DFT results

LAK with a full core hole on r2SCAN geometries gives an O atom (neighbours Ga at 1.85 Å (which has 4 O), Zn at 1.94 Å (4 O), Zn at 1.99 Å (4 O); 2.36 Å from the defect) at an O vacancy (charge +2; the missing O was bonded to 1 Ga and 2 Zn; nearest metals Zn at 2.0 Å, Zn at 2.7 Å, Ga at 2.7 Å, Zn at 2.8 Å and Zn at 3.0 Å) in non-crystalline Ga-Zn oxide of metal composition Ga:Zn = 1:5 (remark: such values missed their lab check; a learned potential made the glass; includes a lasting rearrangement of the glass) an O K-edge XAS onset shift vs. the same atom in the defect-free structure of -0.17 eV and a centre-of-gravity shift of the O K-edge absorption spectrum with respect to the same atom in the defect-free cell of 0.14 eV.
r2SCAN with a full core hole predicts that an O atom (neighbours In at 2.07 Å (which has 5 O), In at 2.07 Å (6 O), In at 2.26 Å (6 O), In at 2.48 Å (6 O); 2.74 Å from the defect) at an O vacancy (charge +2; the missing O was bonded to 1 In and 2 Zn; nearest metals In at 2.2 Å, Zn at 2.3 Å, Zn at 2.5 Å, In at 3.2 Å and In at 3.7 Å) in non-crystalline In-Zn oxide of metal composition In:Zn = 5:1 (remark: such values missed their lab check; a learned potential made the glass) has an O K-edge XAS onset shift vs. the same atom in the defect-free structure of -0.66 eV and a centre-of-gravity shift of the O K-edge absorption spectrum with respect to the same atom in the defect-free cell of -0.09 eV.
r2SCAN with a full core hole predicts that an O atom (neighbours Ga at 1.92 Å (which has 4 O), Ga at 1.93 Å (6 O), In at 2.23 Å (4 O), In at 2.62 Å (7 O); 2.34 Å from the defect) at an O vacancy (charge 0; the missing O was bonded to 2 In and 1 Ga; nearest metals In at 1.5 Å, In at 1.8 Å, Ga at 1.9 Å, Ga at 3.5 Å and In at 3.6 Å) in non-crystalline In-Ga oxide of metal composition In:Ga = 2:1 (remark: such values missed their lab check; a learned potential made the glass) has an O K-edge XAS onset shift vs. the same atom in the defect-free structure of -0.17 eV and a centre-of-gravity shift of the O K-edge absorption spectrum with respect to the same atom in the defect-free cell of -0.30 eV.
r2SCAN with a full core hole gives an O atom (of a hydroxyl; neighbours In at 2.20 Å (which has 6 O), In at 2.21 Å (6 O), In at 2.38 Å (5 O); H at 0.967 Å; 0.97 Å from the defect) at interstitial H (charge +1; as a hydroxyl; nearest metals In at 2.6 Å, In at 2.7 Å, In at 2.7 Å, In at 3.0 Å and In at 3.1 Å) in amorphous indium gallium zinc oxide with an atomic ratio of In:Ga:Zn = 4:1:1 (remark: such values missed their lab check; a learned potential made the glass) an O K-edge XAS onset shift vs. the same atom in the defect-free structure of 1.78 eV and a centre-of-gravity shift of the O K-edge absorption spectrum with respect to the same atom in the defect-free cell of 0.94 eV.
LAK with a full core hole on r2SCAN geometries predicts that the O atom (of those within 4 Å) whose 1s level changes most at an O vacancy (charge 0) in amorphous indium gallium zinc oxide with an atomic ratio of In:Ga:Zn = 1:3:2 (remark: such values missed their lab check; a learned potential made the glass; some sites include a lasting rearrangement of the glass) has a shift of the O K-edge absorption onset relative to the same atom without the defect, mean over the 4 sites bonded to 1 In, 2 Ga and 1 Zn of -0.50 eV, a shift of the O K-edge absorption onset relative to the same atom without the defect, mean over the 3 sites bonded to 1 In, 1 Ga and 1 Zn of -0.15 eV, a shift of the intensity-weighted mean energy of the oxygen K-edge absorption from the same atom's defect-free value, averaged across 32 sites of 0.01 eV, a lowest value over 32 sites of the oxygen K-edge X-ray absorption centroid shift, referenced to the same atom without the defect of -0.42 eV and a shift in the centre of gravity of the O K-edge absorption with respect to the same atom in the absence of the defect, maximum across 32 sites of 0.48 eV.
r2SCAN with a full core hole predicts that an O atom (neighbours Zn at 1.91 Å (which has 4 O), Zn at 1.93 Å (4 O), Zn at 1.96 Å (4 O); 3.11 Å from the defect) at an O vacancy (charge +2; the missing O was bonded to 2 In and 2 Zn; nearest metals Zn at 1.8 Å, In at 2.6 Å, Zn at 2.6 Å, In at 2.7 Å and In at 3.4 Å) in amorphous indium gallium zinc oxide with an atomic ratio of In:Ga:Zn = 2:1:3 (remark: such values missed their lab check; a learned potential made the glass; includes a lasting rearrangement of the glass) has an O K-edge XAS onset shift vs. the same atom in the defect-free structure of -0.49 eV and a centre-of-gravity shift of the O K-edge absorption spectrum with respect to the same atom in the defect-free cell of -0.09 eV.
LAK with a full core hole on r2SCAN geometries gives an O atom (neighbours In at 2.17 Å (which has 5 O), In at 2.18 Å (4 O), In at 2.26 Å (6 O), In at 2.30 Å (6 O); 3.77 Å from the defect) at an O vacancy (charge 0; the missing O was bonded to 2 In and 1 Zn; nearest metals In at 1.5 Å, In at 1.9 Å, Zn at 2.1 Å, Zn at 3.6 Å and In at 3.6 Å) in amorphous In-Zn oxide (In:Zn = 2:1) (remark: such values missed their lab check; a learned potential made the glass; includes a lasting rearrangement of the glass) an O K-edge XAS onset shift vs. the same atom in the defect-free structure of -0.02 eV and a centre-of-gravity shift of the O K-edge absorption spectrum with respect to the same atom in the defect-free cell of -0.06 eV.
LAK with a full core hole on r2SCAN geometries gives an O atom (of a hydroxyl; neighbours Ga at 1.84 Å (which has 4 O), Zn at 2.05 Å (4 O); H at 0.981 Å; 0.98 Å from the defect) at interstitial H (charge +1; as a hydroxyl; nearest metals Ga at 2.4 Å, Zn at 2.5 Å, Ga at 3.1 Å, Ga at 3.2 Å and Ga at 3.3 Å) in amorphous In-Ga-Zn oxide (In:Ga:Zn = 1:4:1) (remark: such values missed their lab check; a learned potential made the glass; includes a lasting rearrangement of the glass) an O K-edge XAS onset shift vs. the same atom in the defect-free structure of 2.38 eV and a centre-of-gravity shift of the O K-edge absorption spectrum with respect to the same atom in the defect-free cell of 0.98 eV.
r2SCAN with half a core hole gives an O atom (of a hydroxyl; neighbours Ga at 1.95 Å (which has 5 O), In at 2.12 Å (6 O); H at 0.982 Å; 0.98 Å from the defect) at interstitial H (charge +1; as a hydroxyl; nearest metals Ga at 2.3 Å, Ga at 2.6 Å, In at 2.8 Å, Zn at 2.9 Å and In at 3.0 Å) in amorphous InGaZnO4 (cooled at 3 K/ps) (remark: such values missed their lab check; a learned potential made the glass; includes a lasting rearrangement of the glass) an O K-edge XAS onset shift vs. the same atom in the defect-free structure of 1.76 eV and a centre-of-gravity shift of the O K-edge absorption spectrum with respect to the same atom in the defect-free cell of 1.80 eV.
r2SCAN with half a core hole predicts that an O atom (neighbours Zn at 1.94 Å (which has 4 O), Zn at 2.02 Å (4 O), In at 2.11 Å (5 O), In at 2.31 Å (5 O); 2.4 Å from the defect) at an O vacancy (charge +2; the missing O was bonded to 2 In and 2 Zn; nearest metals Zn at 2.3 Å, Zn at 2.4 Å, In at 2.4 Å, In at 2.7 Å and Zn at 2.9 Å) in amorphous In-Zn oxide (In:Zn = 1:5) (remark: such values missed their lab check; a learned potential made the glass) has an O K-edge XAS onset shift vs. the same atom in the defect-free structure of -0.08 eV and a centre-of-gravity shift of the O K-edge absorption spectrum with respect to the same atom in the defect-free cell of -0.32 eV.
r2SCAN with a full core hole predicts that an O atom (neighbours Zn at 1.92 Å (which has 4 O), Zn at 1.92 Å (4 O), Zn at 1.96 Å (4 O), In at 2.15 Å (6 O); 2.64 Å from the defect) at an O vacancy (charge +2; the missing O was bonded to 1 Ga and 2 Zn; nearest metals Zn at 2.3 Å, Zn at 2.4 Å, Ga at 2.5 Å, Zn at 2.9 Å and Ga at 3.0 Å) in amorphous indium gallium zinc oxide with an atomic ratio of In:Ga:Zn = 1:3:6 (remark: such values missed their lab check; a learned potential made the glass) has an O K-edge XAS onset shift vs. the same atom in the defect-free structure of -0.21 eV and a centre-of-gravity shift of the O K-edge absorption spectrum with respect to the same atom in the defect-free cell of -0.02 eV.
r2SCAN with a full core hole predicts that an O atom (neighbours Ga at 1.86 Å (which has 5 O), Zn at 1.93 Å (4 O), Zn at 1.95 Å (5 O); 3.22 Å from the defect) at an O vacancy (charge +2; the missing O was bonded to 1 Ga and 3 Zn; nearest metals Ga at 2.5 Å, Zn at 2.6 Å, Zn at 2.7 Å, Zn at 2.8 Å and Ga at 3.6 Å) in non-crystalline Ga-Zn oxide of metal composition Ga:Zn = 1:1 (remark: such values missed their lab check; a learned potential made the glass; includes a lasting rearrangement of the glass) has an O K-edge XAS onset shift vs. the same atom in the defect-free structure of -0.86 eV and a centre-of-gravity shift of the O K-edge absorption spectrum with respect to the same atom in the defect-free cell of -0.02 eV.
r2SCAN with a full core hole gives an O atom (neighbours Zn at 1.89 Å (which has 3 O), Zn at 2.06 Å (4 O), Zn at 2.06 Å (4 O), In at 2.25 Å (5 O); 1.57 Å from the defect) at an O vacancy (charge +2; the missing O was bonded to 1 In and 3 Zn; nearest metals Zn at 2.1 Å, Zn at 2.1 Å, In at 2.5 Å, Zn at 2.8 Å and In at 3.3 Å) in non-crystalline In-Zn oxide of metal composition In:Zn = 1:3 (remark: such values missed their lab check; a learned potential made the glass) an O K-edge XAS onset shift vs. the same atom in the defect-free structure of 0.27 eV and a centre-of-gravity shift of the O K-edge absorption spectrum with respect to the same atom in the defect-free cell of 0.18 eV.
r2SCAN with half a core hole gives an O atom (neighbours Ga at 1.80 Å (which has 5 O), In at 2.03 Å (6 O), In at 2.11 Å (6 O); 3.92 Å from the defect) at an O vacancy (charge 0; the missing O was bonded to 1 In, 1 Ga and 2 Zn; nearest metals Ga at 1.3 Å, Zn at 1.8 Å, Zn at 1.9 Å, In at 2.4 Å and In at 3.3 Å) in amorphous indium gallium zinc oxide with an atomic ratio of In:Ga:Zn = 2:3:1 (remark: such values missed their lab check; a learned potential made the glass) an O K-edge XAS onset shift vs. the same atom in the defect-free structure of -0.42 eV and a centre-of-gravity shift of the O K-edge absorption spectrum with respect to the same atom in the defect-free cell of -0.20 eV.
r2SCAN with a full core hole predicts that an O atom (neighbours Zn at 1.89 Å (which has 3 O), Zn at 1.96 Å (4 O), Zn at 2.00 Å (4 O), Zn at 2.05 Å (4 O); 3.11 Å from the defect) at an O vacancy (charge 0; the missing O was bonded to 2 In and 2 Zn; nearest metals In at 1.5 Å, Zn at 1.9 Å, Zn at 2.4 Å, In at 2.5 Å and Zn at 2.9 Å) in non-crystalline In-Zn oxide of metal composition In:Zn = 1:2 (remark: such values missed their lab check; a learned potential made the glass; includes a lasting rearrangement of the glass) has an O K-edge XAS onset shift vs. the same atom in the defect-free structure of -0.33 eV and a centre-of-gravity shift of the O K-edge absorption spectrum with respect to the same atom in the defect-free cell of 0.01 eV.
LAK with a full core hole on r2SCAN geometries gives the O atom (of those within 4 Å) whose 1s level changes most at an O vacancy (charge 0) in amorphous indium gallium zinc oxide with an atomic ratio of In:Ga:Zn = 2:1:1 (remark: such values missed their lab check; a learned potential made the glass; some sites may ionize in a larger cell; some sites include a lasting rearrangement of the glass) a maximum signed shift among 33 sites of the O K-edge NEXAFS onset from that of the same atom in the defect-free cell of 0.36 eV, a 1σ width of the distribution of O K-edge absorption onset shifts over 33 sites of 0.35 eV, an avg. O K-edge XAS ΔE_onset (4 sites bonded to 2 In + 1 Ga, ref. same atom without defect) of -0.29 eV, a shift of the O K-edge absorption onset relative to the same atom without the defect, mean over the 6 sites bonded to 2 In, 1 Ga and 1 Zn of -0.11 eV and a per-atom defect-induced shift of the O K-edge onset, averaged over the 3 O sites coordinated by 3 In of -0.54 eV.
LAK with a full core hole on r2SCAN geometries gives an O atom (neighbours Ga at 1.77 Å (which has 4 O), Ga at 1.85 Å (3 O), Zn at 2.20 Å (5 O); 3.14 Å from the defect) at an O vacancy (charge 0; the missing O was bonded to 2 Ga and 2 Zn; nearest metals Ga at 1.6 Å, Ga at 1.8 Å, Zn at 2.5 Å, Zn at 2.6 Å and Zn at 2.8 Å) in non-crystalline Ga-Zn oxide of metal composition Ga:Zn = 2:1 (remark: such values missed their lab check; a learned potential made the glass) an O K-edge XAS onset shift vs. the same atom in the defect-free structure of -0.79 eV and a centre-of-gravity shift of the O K-edge absorption spectrum with respect to the same atom in the defect-free cell of 0.17 eV.
LAK with a full core hole on r2SCAN geometries gives an O atom (of a hydroxyl; neighbours Ga at 1.87 Å (which has 5 O), In at 2.18 Å (6 O); H at 0.984 Å; 0.98 Å from the defect) at interstitial H (charge +1; as a hydroxyl; nearest metals Ga at 2.5 Å, Ga at 2.6 Å, In at 2.7 Å, Ga at 2.7 Å and In at 2.9 Å) in amorphous In-Ga oxide (In:Ga = 1:2) (remark: such values missed their lab check; a learned potential made the glass; includes a lasting rearrangement of the glass) an O K-edge XAS onset shift vs. the same atom in the defect-free structure of 1.22 eV and a centre-of-gravity shift of the O K-edge absorption spectrum with respect to the same atom in the defect-free cell of 1.29 eV.
LAK with a full core hole on r2SCAN geometries gives an O atom (of a hydroxyl; neighbours In at 2.12 Å (which has 6 O), In at 2.26 Å (6 O); H at 0.976 Å; 0.98 Å from the defect) at interstitial H (charge +1; as a hydroxyl; nearest metals Ga at 2.5 Å, In at 2.6 Å, In at 2.7 Å, In at 2.8 Å and In at 2.8 Å) in amorphous indium gallium zinc oxide with an atomic ratio of In:Ga:Zn = 3:2:1 (remark: such values missed their lab check; a learned potential made the glass) an O K-edge XAS onset shift vs. the same atom in the defect-free structure of 1.00 eV and a centre-of-gravity shift of the O K-edge absorption spectrum with respect to the same atom in the defect-free cell of 0.85 eV.